Relaxed structures from a DFT study of an O vacancy near the interface of Al2O3 on Ga-terminated GaAs(001)

They can include metastable forms and reference structures, such as a clean host or a free molecule. Learned potentials proposed many of the starting structures, and made any amorphous part.

A periodic cell (Al56As48Ga56H2O94, charge +1, net moment 1 μB), relaxed in HSE06:
256
Lattice="11.3358 0 0 0 11.3358 0 -0.0466 0.1965 31.2178" pbc="T T T"
Ga 8.668 8.718 0.156
Ga 2.567 8.832 0.214
Ga 8.171 2.77 0.276
Ga 0.119 11.285 0.289
Ga 5.712 5.483 0.354
Ga 5.268 0.506 0.478
Ga 2.943 3.061 0.838
As 9.817 4.331 1.376
As 7.028 7.288 1.439
As 1.258 7.169 1.473
As 4.085 10.095 1.676
As 9.899 10.084 1.733
As 1.351 1.498 1.769
As 6.96 1.484 1.882
As 4.378 4.462 2.069
Ga 8.439 5.785 2.896
Ga 11.213 3.006 2.994
Ga 5.595 8.64 2.98
Ga 11.293 8.559 3.05
Ga 2.677 5.885 3.077
Ga 2.753 0.121 3.205
Ga 8.447 0.062 3.194
Ga 5.719 2.963 3.387
As 9.834 7.155 4.436
As 9.846 1.589 4.496
As 1.311 4.378 4.466
As 4.159 7.275 4.466
As 1.322 10.002 4.529
As 6.987 9.979 4.521
As 4.181 1.522 4.616
As 7.149 4.472 4.576
Ga 11.254 0.127 5.908
Ga 2.725 2.972 5.946
Ga 5.583 5.834 5.896
Ga 11.247 5.781 5.911
Ga 8.43 8.56 5.909
Ga 5.609 0.089 5.982
Ga 8.483 2.984 5.979
Ga 2.771 8.645 5.953
As 4.179 4.394 7.322
As 1.339 7.203 7.334
As 9.841 10.023 7.312
As 1.327 1.524 7.361
As 7.032 1.548 7.352
As 9.879 4.378 7.395
As 6.999 7.197 7.367
As 4.181 10.031 7.393
Ga 8.445 0.105 8.748
Ga 2.754 0.112 8.792
Ga 11.259 2.932 8.798
Ga 5.584 2.962 8.755
Ga 2.763 5.796 8.755
Ga 8.415 5.769 8.784
Ga 5.597 8.616 8.802
Ga 11.263 8.627 8.762
As 4.182 1.536 10.185
As 9.84 1.498 10.21
As 1.352 4.365 10.163
As 7 4.351 10.213
As 4.164 7.204 10.208
As 9.83 7.208 10.178
As 1.347 10.02 10.223
As 7.035 10.046 10.182
Ga 5.621 0.119 11.593
Ga 11.272 0.106 11.647
Ga 2.737 2.941 11.579
Ga 8.388 2.884 11.627
Ga 5.591 5.799 11.618
Ga 11.266 5.783 11.562
Ga 8.422 8.619 11.612
Ga 2.757 8.598 11.672
As 9.855 4.332 12.949
As 4.135 4.364 12.975
As 4.239 10.047 13.029
As 1.358 1.547 13.052
As 6.974 1.493 13.113
As 1.311 7.139 13.058
As 6.975 7.253 13.051
As 9.867 9.985 13.052
Ga 8.436 5.754 14.298
Ga 2.847 0.144 14.422
Ga 5.463 2.964 14.434
Ga 11.256 2.993 14.439
Ga 2.752 5.714 14.46
Ga 11.284 8.587 14.505
Ga 8.431 11.344 14.473
Ga 5.554 8.639 14.568
As 6.916 4.468 15.683
As 9.851 1.504 15.811
As 9.832 7.028 15.849
As 1.559 9.954 15.789
As 4.01 7.225 15.891
As 4.104 1.601 15.984
As 1.357 4.3 15.964
As 7.111 9.957 16.05
Ga 8.184 2.88 16.917
Ga 0.195 0.176 16.979
Ga 5.802 0.339 17.199
Ga 5.603 5.939 17.153
Ga 0.161 5.941 17.351
Ga 8.235 8.065 17.356
Ga 2.377 2.654 17.561
Ga 2.657 8.498 17.663
O 6.961 1.731 17.906
O 0.921 7.641 17.919
O 6.666 7.291 18.009
O 1.27 1.213 18.193
H 4.996 5.121 18.378
O 11.155 10.399 18.44
O 8.686 3.65 18.503
O 4.817 11.067 18.671
O 4.239 8.187 18.836
Al 11.151 8.695 18.821
O 11.292 5.008 18.945
O 9.471 8.029 18.852
O 2.872 3.746 18.987
O 2.289 9.959 19.202
Al 7.556 2.348 19.506
Al 1.101 11.278 19.556
Al 10.079 3.77 19.677
Al 5.926 7.617 19.679
Al 3.936 9.659 19.821
Al 5.269 0.624 20.067
O 6.358 3.722 20.082
Al 4.32 3.755 20.117
Al 1.412 4.695 20.164
O 6.961 0.656 20.319
O 9.163 2.202 20.283
O 1.866 6.554 20.3
O 7.496 6.792 20.337
O 0.372 3.113 20.387
O 6.108 9.226 20.538
Al 8.979 7.658 20.565
O -0.009 8.55 20.604
O 4.392 2.051 20.669
Al 7.383 5.08 20.743
O 5.097 6.34 20.834
O 10.927 11.231 20.798
O 9.157 4.778 20.883
O 1.867 0.857 21.04
Al 3.406 6.837 21.053
O 3.135 4.572 21.233
O 8.771 9.306 21.166
O 4.325 10.921 21.178
O 3.669 8.559 21.28
Al 7.37 10.435 21.26
Al 9.769 1.071 21.38
Al 0.565 7.025 21.464
Al 10.444 9.757 21.62
Al 0.933 2.193 21.739
O 0.411 5.222 21.742
Al 3.429 1.027 21.784
O 9.951 7.049 22.024
O 8.577 0.206 22.247
Al 4.984 9.281 22.298
Al 10.057 5.188 22.419
O 6.92 5.128 22.451
O 10.788 1.785 22.652
Al 5.424 6.148 22.731
O 2.121 2.835 22.886
O 3.383 6.541 22.902
O 6.473 10.297 22.879
Al 2.907 4.616 23.046
O 1.012 7.682 23.066
O 6.019 7.828 23.051
O 6.671 2.097 23.279
O 9.082 3.795 23.35
O 3.981 0.773 23.424
O 10.753 9.698 23.352
Al 7.307 3.758 23.491
O 4.673 4.559 23.466
O 3.731 9.372 23.69
Al 7.698 0.303 23.784
Al 10.65 7.583 23.871
Al 2.607 7.9 23.87
Al 9.894 2.407 24.044
O 10.636 5.794 24.047
Al 7.142 8.82 24.099
Al 5.341 1.499 24.242
O 1.513 0.694 24.317
Al 0.376 10.684 24.493
Al 3.057 10.865 24.483
O 8.253 10.148 24.581
Al 1.583 2.643 24.655
O 2.134 4.458 24.707
O 8.782 7.782 24.67
O 8.777 1.362 24.854
O 11.185 3.081 24.995
O 1.738 9.679 25.034
O 6.786 4.265 25.097
O 6.441 0.472 25.22
Al 5.022 4.319 25.168
O 4.596 2.608 25.376
Al 10.856 4.796 25.432
Al 9.496 9.357 25.515
O 2.305 7.182 25.564
O 11.005 8.166 25.599
O 6.098 8.956 25.602
O 10.597 10.775 25.841
O 4.01 11.392 25.918
Al 5.744 7.292 26.177
O 9.339 5.118 26.328
O 4.1 5.161 26.322
Al 2.317 5.475 26.297
Al 1.308 8.469 26.269
Al 7.799 1.13 26.428
O 2.044 2.319 26.413
Al 5.659 10.503 26.385
Al 8.876 7.079 26.496
Al 3.698 1.702 26.571
Al 7.555 4.559 26.705
O 7.231 6.466 26.692
O 0.558 5.219 26.778
O 7.905 2.775 27.001
O 8.832 8.89 27.087
O 4.666 7.3 27.579
Al 10.52 11.084 27.566
O 6.67 11.502 27.616
O 9.057 0.684 27.809
Al 0.827 2.294 27.769
O 6.046 4.465 27.806
O 2.085 9.056 27.763
O 4.819 9.873 27.857
O 0.679 0.556 28.023
O 10.638 3.151 28
O 9.838 6.895 28.005
Al 10.35 5.171 28.086
Al 4.552 5.567 28.099
O 4.351 1.712 28.179
O 2.752 5.401 28.257
Al 8.973 2.666 28.422
Al 3.745 8.571 28.381
O 10.993 9.682 28.492
O 8.562 4.501 28.745
Al 9.623 8.546 28.753
Al 4.844 11.357 28.758
Al 1.417 10.371 28.912
O 1.85 2.866 29.086
Al 7.687 11.466 29.223
Al 6.867 4.784 29.316
O 3.027 11.326 29.271
Al 3.133 1.747 29.505
Al 1.738 4.678 29.494
O 0.082 5.348 29.564
O 5.436 5.832 29.732
O 8.413 9.85 29.703
O 8.257 1.87 29.875
O 3.466 8.411 30.045
O 6.01 11.473 30.078
H 10.724 0.937 30.35
O 9.787 7.746 30.462
O 1.178 10.173 30.689
O 3.976 2.017 31.003
O 6.908 4.271 30.976
O 2.302 4.639 31.079
Ga 10.863 6.293 31.121

A periodic cell (Al56As48Ga56H2O94, charge +1, net moment 1 μB), relaxed in HSE06:
256
Lattice="11.3358 0 0 0 11.3358 0 -0.0466 0.1965 31.2178" pbc="T T T"
Ga 8.157 2.745 0.237
O 1.814 4.149 0.201
Ga 8.656 8.709 0.15
Ga 2.56 8.819 0.222
Ga 5.795 5.462 0.298
Ga 0.113 11.252 0.314
Ga 5.259 0.484 0.5
Ga 2.865 2.925 0.974
As 9.796 4.296 1.37
As 7.047 7.255 1.441
As 1.249 7.149 1.462
As 4.09 10.057 1.691
As 9.883 10.056 1.739
As 1.328 1.351 1.892
As 6.968 1.468 1.868
As 4.378 4.444 1.965
Ga 8.443 5.743 2.904
Ga 11.205 2.968 2.987
Ga 2.686 5.848 3.031
Ga 11.292 8.531 3.047
Ga 5.598 8.597 2.981
Ga 8.443 0.042 3.196
Ga 2.774 0.021 3.283
Ga 5.705 2.963 3.34
As 1.323 4.346 4.437
As 9.841 7.121 4.43
As 9.842 1.561 4.5
As 4.16 7.226 4.45
As 6.99 9.947 4.514
As 4.2 1.504 4.605
As 7.138 4.438 4.567
As 1.318 9.927 4.57
Ga 11.258 0.099 5.907
Ga 2.734 2.945 5.931
Ga 11.264 5.747 5.894
Ga 5.588 5.805 5.89
Ga 8.442 8.532 5.901
Ga 5.622 0.067 5.974
Ga 8.476 2.952 5.973
Ga 2.784 8.578 5.965
As 1.339 1.496 7.347
As 4.191 4.364 7.312
As 1.351 7.153 7.341
As 9.851 9.993 7.307
As 7.041 1.517 7.353
As 9.887 4.349 7.374
As 7.009 7.169 7.354
As 4.192 9.998 7.375
Ga 8.463 0.079 8.743
Ga 5.597 2.937 8.749
Ga 2.767 0.079 8.773
Ga 11.27 2.909 8.78
Ga 8.431 5.744 8.768
Ga 2.785 5.761 8.755
Ga 5.617 8.595 8.788
Ga 11.284 8.601 8.752
As 1.373 4.329 10.147
As 4.198 1.499 10.163
As 9.857 1.478 10.198
As 7.02 4.328 10.201
As 4.182 7.188 10.194
As 9.852 7.182 10.157
As 1.363 9.998 10.216
As 7.055 10.02 10.17
Ga 11.298 5.764 11.532
Ga 5.645 0.1 11.577
Ga 11.29 0.093 11.638
Ga 2.752 2.893 11.556
Ga 8.411 2.864 11.62
Ga 5.61 5.783 11.6
Ga 8.456 8.6 11.591
Ga 2.788 8.588 11.665
As 4.157 4.319 12.929
As 9.909 4.308 12.919
As 1.335 7.124 13.035
As 7.01 7.238 13.018
As 4.263 10.049 13.025
As 9.884 9.979 13.041
As 1.377 1.525 13.054
As 6.992 1.471 13.1
Ga 8.492 5.741 14.239
Ga 2.887 0.158 14.437
Ga 5.486 2.952 14.418
Ga 11.283 2.979 14.448
Ga 2.754 5.645 14.397
Ga -0.008 8.598 14.478
Ga 5.622 8.653 14.532
Ga 8.443 11.331 14.477
As 7.008 4.427 15.604
As 4.126 7.107 15.738
As 9.881 1.483 15.806
As 9.84 7.065 15.783
As 1.609 9.944 15.794
As 4.101 1.651 16.006
As 1.369 4.312 15.985
As 7.114 9.972 16.071
Ga 8.183 2.826 16.917
Ga 0.228 0.173 16.984
Ga 5.694 5.854 17.077
Ga 5.761 0.35 17.224
Ga 0.116 5.987 17.283
Ga 8.293 8.078 17.351
Ga 2.784 8.301 17.397
Ga 2.363 2.704 17.649
O 6.937 1.732 17.911
O 6.683 7.284 17.915
O 1.01 7.614 17.892
H 4.99 4.903 18.107
O 1.262 1.248 18.207
O 11.098 10.447 18.429
O 8.596 3.661 18.485
O 4.708 11.104 18.649
O 4.2 8.358 18.654
O 9.57 8.037 18.803
Al 11.298 8.746 18.806
O 11.154 5.066 18.875
O 2.77 3.792 19.17
O 2.074 9.975 19.428
Al 7.467 2.405 19.528
Al 5.923 7.715 19.545
Al 1.025 11.363 19.603
Al 9.891 3.877 19.711
Al 3.721 9.608 19.828
Al 1.214 4.722 20.02
Al 5.207 0.541 20.084
O 6.276 3.739 20.103
Al 4.38 3.737 20.176
O 6.901 0.665 20.322
O 9.058 2.287 20.342
O 0.25 3.155 20.344
O 5.201 6.226 20.313
O 7.483 6.976 20.321
O 1.996 6.396 20.356
Al 9.02 7.706 20.52
O 6.11 9.278 20.521
O 0.007 8.509 20.595
O 4.364 2.004 20.663
Al 7.005 5.326 20.764
O 10.888 11.28 20.803
O 8.929 4.911 20.877
O 1.812 0.953 21.05
Al 3.624 6.555 21.07
O 8.805 9.379 21.078
O 3.787 8.355 21.204
Al 7.382 10.461 21.231
O 4.214 10.859 21.195
Al 9.73 1.129 21.372
Al 0.669 7.022 21.415
O 3.576 4.634 21.469
O 0.24 5.282 21.588
Al 10.461 9.765 21.577
Al 0.892 2.297 21.711
Al 3.381 1.036 21.79
O 9.874 7.151 22.075
O 8.551 0.25 22.242
Al 5.02 9.244 22.216
Al 9.92 5.292 22.36
O 6.665 5.21 22.531
O 10.754 1.874 22.632
O 2.138 2.865 22.859
O 6.492 10.283 22.865
O 3.57 6.545 23.009
O 1.073 7.66 23.017
O 6.017 7.838 23.149
Al 3.08 4.542 23.169
O 6.621 2.178 23.307
O 8.993 3.883 23.336
O 10.772 9.684 23.315
O 3.975 0.844 23.443
Al 5.397 6.173 23.426
Al 7.213 3.842 23.519
O 3.732 9.407 23.597
Al 7.676 0.321 23.767
Al 10.651 7.613 23.794
Al 2.652 7.942 23.789
Al 9.82 2.486 24.003
O 4.654 4.581 24.013
O 10.642 5.823 23.99
Al 7.152 8.871 24.11
O 1.498 0.708 24.264
Al 5.329 1.567 24.289
Al 0.379 10.693 24.448
Al 3.072 10.88 24.441
Al 1.518 2.606 24.613
O 1.991 4.487 24.613
O 8.268 10.19 24.589
O 8.769 7.814 24.688
O 8.759 1.389 24.821
O 11.141 3.093 24.973
O 1.752 9.697 24.982
O 6.426 0.468 25.197
O 6.855 4.359 25.175
Al 10.913 4.828 25.362
O 2.339 7.223 25.485
Al 9.509 9.378 25.499
O 4.705 2.553 25.591
O 11.018 8.162 25.556
O 6.125 8.98 25.646
Al 5.136 4.264 25.735
O 10.63 10.776 25.818
O 3.978 11.356 25.92
Al 2.238 5.514 26.042
Al 1.321 8.494 26.216
O 9.434 5.17 26.302
Al 5.876 7.371 26.337
Al 7.81 1.126 26.396
O 2.02 2.307 26.372
Al 5.656 10.54 26.397
Al 8.973 7.119 26.486
Al 3.65 1.641 26.617
O 3.791 4.99 26.61
Al 7.711 4.593 26.728
O 0.618 5.262 26.746
O 7.333 6.514 26.796
O 7.912 2.772 26.971
O 8.883 8.919 27.089
Al 10.543 11.098 27.542
O 5.96 4.495 27.639
O 4.62 7.289 27.553
O 6.715 11.493 27.593
O 2.071 9.056 27.734
O 9.097 0.716 27.77
Al 0.841 2.319 27.769
O 4.818 9.87 27.862
O 0.694 0.576 28.021
O 10.653 3.191 27.98
Al 10.438 5.204 28.045
O 9.931 6.926 27.991
O 4.311 1.652 28.224
Al 4.421 5.617 28.245
Al 8.997 2.636 28.373
Al 3.715 8.576 28.37
O 10.999 9.712 28.5
O 8.501 4.514 28.604
Al 9.648 8.56 28.761
Al 4.776 11.307 28.827
O 2.868 5.51 28.947
Al 1.393 10.358 28.928
O 1.855 2.871 29.098
Al 6.834 4.753 29.199
Al 7.674 11.461 29.209
O 2.984 11.297 29.316
Al 3.096 1.725 29.546
O 0.04 5.331 29.583
O 5.571 5.908 29.671
O 8.414 9.856 29.698
O 8.269 1.862 29.835
Al 1.678 4.617 29.753
O 3.502 8.495 30.043
O 5.999 11.46 30.081
H 10.758 0.955 30.387
O 9.774 7.742 30.456
O 1.15 10.132 30.702
O 6.879 4.192 30.853
O 3.934 1.981 31.043
Ga 10.829 6.274 31.135

A periodic cell (Al56As48Ga56H2O94), relaxed in HSE06:
256
Lattice="11.3358 0 0 0 11.3358 0 -0.0466 0.1965 31.2178" pbc="T T T"
Ga 8.67 8.692 0.147
Ga 8.155 2.742 0.241
O 1.784 4.126 0.195
Ga 2.58 8.798 0.199
Ga 5.791 5.494 0.304
Ga 0.133 11.236 0.303
Ga 5.26 0.471 0.482
Ga 2.863 2.917 0.955
As 9.807 4.288 1.372
As 1.257 7.143 1.459
As 7.061 7.26 1.465
As 4.095 10.045 1.686
As 9.893 10.05 1.735
As 1.334 1.342 1.892
As 6.961 1.461 1.867
As 4.372 4.442 1.953
Ga 8.455 5.738 2.906
Ga 11.213 2.963 2.984
Ga 2.689 5.842 3.03
Ga 11.299 8.526 3.044
Ga 5.605 8.6 2.989
Ga 8.447 0.04 3.189
Ga 5.701 2.963 3.33
Ga 2.78 11.348 3.278
As 1.325 4.344 4.443
As 9.847 7.119 4.437
As 9.844 1.558 4.501
As 4.161 7.224 4.455
As 6.995 9.951 4.522
As 4.2 1.502 4.605
As 7.136 4.434 4.564
As 1.321 9.924 4.573
Ga 11.259 0.097 5.909
Ga 2.735 2.943 5.934
Ga 11.268 5.746 5.901
Ga 5.59 5.802 5.892
Ga 8.443 8.531 5.905
Ga 5.624 0.072 5.979
Ga 8.476 2.951 5.974
Ga 2.785 8.578 5.972
As 4.19 4.364 7.319
As 9.85 9.994 7.314
As 1.338 1.498 7.353
As 7.041 1.521 7.361
As 9.884 4.35 7.38
As 1.349 7.156 7.351
As 7.007 7.168 7.36
As 4.19 10.003 7.382
Ga 2.765 0.086 8.786
Ga 8.461 0.082 8.752
Ga 5.595 2.938 8.761
Ga 11.269 2.911 8.788
Ga 8.429 5.745 8.779
Ga 2.787 5.765 8.764
Ga 5.611 8.595 8.795
Ga 11.277 8.602 8.765
As 4.195 1.506 10.182
As 9.856 1.48 10.208
As 1.37 4.337 10.153
As 7.014 4.332 10.213
As 4.177 7.192 10.208
As 9.841 7.187 10.174
As 1.357 10.003 10.224
As 7.048 10.023 10.175
Ga 11.298 5.771 11.546
Ga 5.637 0.091 11.593
Ga 2.753 2.917 11.575
Ga 8.405 2.865 11.63
Ga 5.609 5.791 11.62
Ga 8.437 8.606 11.612
Ga 11.288 0.097 11.655
Ga 2.773 8.593 11.682
As 9.9 4.316 12.922
As 4.148 4.348 12.958
As 6.986 7.256 13.048
As 4.255 10.04 13.044
As 1.379 1.536 13.058
As 6.992 1.461 13.107
As 1.326 7.128 13.055
As 9.878 9.978 13.054
Ga 8.491 5.763 14.245
Ga 2.889 0.168 14.447
Ga 5.488 2.952 14.412
Ga 11.279 2.989 14.447
Ga 2.779 5.706 14.455
Ga 11.308 8.593 14.505
Ga 8.434 11.317 14.499
Ga 5.544 8.614 14.6
As 6.996 4.447 15.583
As 9.871 1.495 15.806
As 9.831 7.053 15.829
As 1.583 9.97 15.789
As 4 7.199 15.904
As 4.116 1.657 16.005
As 1.36 4.32 15.97
As 7.085 9.96 16.088
Ga 8.22 2.896 16.905
Ga 0.226 0.199 16.985
Ga 5.619 5.823 17.054
Ga 5.818 0.407 17.235
Ga 0.156 5.986 17.331
Ga 8.198 8.025 17.355
Ga 2.375 2.734 17.634
Ga 2.643 8.59 17.701
O 6.994 1.788 17.901
O 0.903 7.683 17.92
H 5.023 4.734 18.028
O 6.66 7.163 17.962
O 1.292 1.24 18.198
O 11.173 10.412 18.436
O 8.699 3.697 18.47
O 4.314 8.406 18.642
O 4.796 11.232 18.696
Al 11.099 8.706 18.817
O 11.241 5.092 18.931
O 9.422 8.014 18.865
O 2.812 3.894 19.045
O 2.323 9.984 19.233
Al 7.542 2.452 19.515
Al 5.804 7.623 19.55
Al 1.122 11.294 19.565
Al 10.009 3.895 19.701
Al 4.028 9.747 19.799
Al 5.213 0.785 20.115
O 6.379 3.784 20.105
Al 4.394 4.051 20.105
Al 1.365 4.762 20.125
O 4.935 6.045 20.201
O 6.922 0.764 20.326
O 9.13 2.319 20.327
O 1.913 6.578 20.316
O 0.334 3.183 20.361
O 7.329 6.929 20.418
O 6.072 9.321 20.442
Al 8.873 7.694 20.587
O -0.017 8.591 20.59
O 4.354 2.227 20.695
Al 7.177 5.228 20.848
O 10.904 11.28 20.78
O 9.009 4.93 20.877
O 1.853 0.9 21.008
Al 3.505 6.657 21.087
O 8.74 9.38 21.102
O 3.867 8.415 21.163
Al 7.335 10.511 21.203
O 4.275 11.015 21.184
O 3.148 4.667 21.336
Al 9.749 1.131 21.355
Al 0.59 7.076 21.411
O 0.286 5.306 21.64
Al 10.404 9.798 21.588
Al 0.905 2.228 21.678
Al 3.389 1.184 21.819
O 9.874 7.151 22.059
O 8.575 0.25 22.226
Al 5.042 9.26 22.247
Al 9.973 5.279 22.391
O 10.773 1.855 22.623
O 6.708 5.211 22.568
O 2.172 2.753 22.834
O 6.479 10.34 22.841
O 3.556 6.56 22.978
O 1.051 7.682 23.018
O 6.058 7.881 23.042
Al 2.999 4.519 23.088
O 6.655 2.117 23.289
O 9.007 3.857 23.324
O 10.751 9.686 23.319
O 3.979 0.843 23.457
Al 7.217 3.799 23.515
Al 5.413 6.228 23.552
O 3.727 9.402 23.584
Al 7.673 0.322 23.754
O 4.616 4.446 23.775
Al 10.648 7.619 23.822
Al 2.639 7.935 23.801
Al 9.829 2.455 23.998
O 10.631 5.824 24.018
Al 7.148 8.853 24.103
O 1.489 0.675 24.274
Al 5.342 1.554 24.287
Al 3.079 10.877 24.436
Al 0.379 10.657 24.465
Al 1.524 2.562 24.606
O 1.985 4.443 24.57
O 8.264 10.173 24.564
O 8.78 7.8 24.69
O 8.761 1.378 24.832
O 11.146 3.071 24.964
O 1.766 9.67 24.985
O 6.433 0.455 25.212
O 6.81 4.23 25.169
Al 10.873 4.798 25.382
O 4.689 2.564 25.55
Al 5.039 4.316 25.508
O 2.315 7.183 25.475
Al 9.495 9.367 25.506
O 11.027 8.18 25.559
O 6.108 8.928 25.608
O 10.617 10.768 25.825
O 3.986 11.343 25.922
Al 2.228 5.468 26.015
Al 5.764 7.194 26.104
Al 1.329 8.468 26.222
O 9.394 5.115 26.317
Al 7.792 1.12 26.408
O 2.023 2.282 26.368
Al 5.662 10.474 26.381
Al 8.9 7.095 26.495
Al 3.674 1.647 26.601
O 3.775 4.908 26.584
Al 7.626 4.562 26.723
O 0.612 5.228 26.735
O 7.285 6.461 26.751
O 7.906 2.755 27.014
O 8.866 8.905 27.092
O 4.611 7.228 27.489
Al 10.539 11.075 27.552
O 6.692 11.467 27.606
O 5.998 4.488 27.749
O 2.088 9.019 27.735
O 9.08 0.678 27.793
Al 0.849 2.289 27.766
O 4.827 9.83 27.854
O 0.697 0.545 28.021
O 10.66 3.152 27.986
O 9.896 6.901 27.981
Al 10.391 5.17 28.06
O 4.331 1.643 28.21
Al 4.49 5.569 28.22
Al 3.753 8.512 28.345
Al 8.999 2.632 28.4
O 11.007 9.681 28.497
O 8.565 4.5 28.678
Al 9.646 8.537 28.75
Al 4.815 11.292 28.782
Al 1.422 10.333 28.909
O 2.964 5.419 28.985
O 1.859 2.835 29.1
Al 6.894 4.816 29.248
Al 7.686 11.443 29.205
O 3.011 11.277 29.299
Al 3.12 1.703 29.526
O 0.07 5.331 29.56
Al 1.702 4.588 29.738
O 5.632 5.989 29.698
O 8.423 9.837 29.706
O 8.28 1.844 29.861
O 3.507 8.451 30.025
O 6.005 11.444 30.079
H 10.769 0.941 30.385
O 9.784 7.72 30.455
O 1.171 10.12 30.691
O 6.896 4.22 30.894
O 3.933 1.967 31.04
Ga 10.852 6.252 31.119
